{"formula": "Sn₃GeSi₃", "sg": "Cm, monoclinic", "xc": "DFT (r2SCAN)", "shortest bond length from Sn to its first coordination sphere [Å]": 2.576, "longest Sn bond length in the first coordination shell [Å]": 2.828}
{"formula": "Sn3Ge", "sg": "C2/m", "xc": "DFT (PBEsol)", "shortest bond length from Sn to its first coordination sphere [Å]": 2.830, "longest Sn bond length in the first coordination shell [Å]": 3.114}
{"formula": "Sn₂Ge₂SSe₇", "sg": "Cm, monoclinic", "xc": "PBE+D3(BJ)", "shortest bond length from Sn to its first coordination sphere [Å]": 2.586, "longest Sn bond length in the first coordination shell [Å]": 2.702}
{"formula": "Sn₅Sb", "sg": "Cm, monoclinic", "xc": "DFT (PBE)", "shortest bond length from Sn to its first coordination sphere [Å]": 3.062, "longest Sn bond length in the first coordination shell [Å]": 3.248}
{"formula": "PbSnBr2I2", "sg": "Pm", "xc": "rev-vdW-DF2", "shortest bond length from Sn to its first coordination sphere [Å]": 2.976, "longest Sn bond length in the first coordination shell [Å]": 3.217}
{"formula": "TaSnPt₂Te₈", "sg": "P2/m, monoclinic", "xc": "r2SCAN+D3(BJ)", "shortest bond length from Sn to its first coordination sphere [Å]": 2.932, "longest Sn bond length in the first coordination shell [Å]": 2.961}
{"formula": "Sn3Ge3N8", "sg": "C2", "xc": "DFT (r2SCAN)", "shortest bond length from Sn to its first coordination sphere [Å]": 2.016, "longest Sn bond length in the first coordination shell [Å]": 2.073}
{"formula": "Sn2S3Se", "sg": "Cm", "xc": "PBE+D3(BJ)", "shortest bond length from Sn to its first coordination sphere [Å]": 2.579, "longest Sn bond length in the first coordination shell [Å]": 2.706}